DFT results

Q: What does DFT (r2SCAN) give for a CdCo gate electrode on amorphous ZrO2 (remark: a learned potential made the glass)?
A: The Φm of the separated electrode is 3.872 eV and the unrelaxed W_sep is 0.483 J m-2.

Q: What does DFT (r2SCAN) give for a largely disordered Ni3Cd gate electrode on amorphous Al2O3, with 2 interfacial O atoms per nm² (remark: a learned potential made the glass)?
A: The Φm of the separated electrode is 4.773 eV and the unrelaxed W_sep is 2.141 J m-2.

Task: estimate the DFT (r2SCAN) result for a largely disordered La3Mo gate electrode on amorphous HfSiO4, with 2 interfacial O atoms per nm² (remark: a learned potential made the glass).
Answer: Φm of the separated electrode 2.651 eV and unrelaxed W_sep 3.155 J m-2

Q: What does DFT (r2SCAN) give for largely disordered Mo3Ca on amorphous HfO2 with 4.5 O/nm² between them (remark: a learned potential made the glass)?
A: The Φm of the separated electrode is 3.187 eV.